DFT results

crystal & symmetry & case & method & lattice constant a [Å] & lattice constant c [Å] & mean distance from the doped site to its 6 nearest neighbours [Å] & change in volume per atom [%] \\
\hline
rhombohedral SrMgSe$_2$ & R-3m & lanthanum-for-strontium substitution (La$_{\mathrm{Sr}}$), 1/7 substitution & DFT-r2SCAN & 4.141 & 20.38 & 3.037 & -0.637 \\